First-principles data

single H trapped at an O vacancy in amorphous In–Hf–O with an In:Hf cation ratio of 5:1, mean over 4 sites with 4 In around the site by HSE06 (remark: a learned potential made the glass; not checked against measurements) -> ΔEr per H, empty vacancy (charge 0) + H2(g) → filled vacancy (charge +1), Fermi level at the conduction-band minimum, negative = exothermic -0.14 eV
single H trapped at an O vacancy in amorphous In–Sn–O with an In:Sn cation ratio of 5:1, mean over sites by HSE06 (relaxed in HSE06) (remark: a learned potential made the glass; not checked against measurements) -> ΔEr per H, empty vacancy (charge 0) + H2(g) → filled vacancy (charge +1), Fermi level at the conduction-band minimum, negative = exothermic -0.88 eV